- ferroelectric orthorhombic HfO2, La–F complex (La_{Hf}–F_{O}), charge -1, spin 1/2, on the O site with 3 Hf at a mean 2.10 Å, about C1 symmetry, nucleus: F with 2 Hf at 2.15 to 2.17 Å and 1 La at 2.47 Å, part of the defect, 2.15 Å from the atom with the most spin: DFT-HSE06 (remark: this charge is never the stable one; the electron may be partly the host's own; in a test radical the isotropic part was over 25% off the all-electron value) ¹⁹F hyperfine A-tensor eigenvalue with the smallest absolute value 4.66 MHz, intermediate-magnitude principal value of the ¹⁹F hyperfine tensor -5.70 MHz, principal value of A(¹⁹F) with the largest magnitude -7.37 MHz, core-polarization contribution to the isotropic ¹⁹F hyperfine constant -0.69 MHz
- the reaction HCOOH* → HCOO* + H* on Rh(111) precovered with 1.3 hfac per nm², 1.57 nm² cell, hfac: hexafluoroacetylacetonate: harmonic transition-state theory on rev-vdW-DF2 (remark: this method missed its lab check on clean surfaces' barriers; any barrier to entering the layer is left out) log₁₀ of the reaction probability per gas-surface collision at 300 °C, without blocking by the layer -0.1
- amorphous SiO_x network with stoichiometry x = 1.5 (represented by Si44O66), one N2 molecule: r2SCAN+rVV10 (remark: not checked against measurements; the glass is a bond-switching model; in some cells the top is approximate, as no saddle converged) overall permeation barrier along the optimal minimum-energy path (MEP) through the glass, referenced to the isolated gas species (5-cell median) 0.94 eV, ZPVE-corrected permeation energy barrier (top of the easiest percolation path through the glass, free gas taken as zero, median over 5 cells) 0.99 eV
- InGaZnO4:Mn (R3m, 11.1% substitution on the Ga site, [Mn] = 1.4×10²¹ cm⁻³), host crystal with unmixed Ga and Zn layers at its undoped r2SCAN lattice constants, regularly spaced neutral dopants, without spin-orbit effects: HSE06 on r2SCAN geometries (remark: not checked against measurements) ratio of doped to pristine conduction band velocity where EF would lie with one electron per dopant, corrected for the array's zone folding 0.98, Bloch spectral weight of the unfolded CB where EF would lie if each dopant donated one electron 96 %, site-projected CB weight on Mn (at the filling level for 1 electron/dopant) 1.9 %, pre-doping CB weight on the replaced atom at EF for 1 e⁻ per dopant 1.8 %